First-principles data

Sc4InGa3N8 (P2/m, monoclinic) by DFT (PBEsol) -> ΔH_f -0.99 eV atom⁻¹